Computed values

compound  space group  system  method  remark  electron effective mass [m₀]
monoclinic PbCd2SSe2  Cm  on the lattice of HgCd2SSe2  TASK  -  0.62
orthorhombic BeCd2SSe2  Imm2  -  PBEsol  -  0.13
Ba4Al6O12Te  I-43m  -  PBEsol  -  0.37
monoclinic Ag2CdSiS2Se2  C2  +1.6% uniaxial strain along [010]  r2SCAN  -  0.17
triclinic C6H5ClN2  P-1  -  r²SCAN+D3(BJ)  doubtful  8.33
monoclinic SrCF  C2/m  -4.5% biaxial strain in the (001) plane, other dimensions held  SCAN+rVV10  -  0.80
monoclinic MgCdZn4S6  Cm  -  PBEsol  -  0.18
hexagonal BaGe3O4  P-62c  on the lattice of BaSn3O4  PBEsol  -  0.41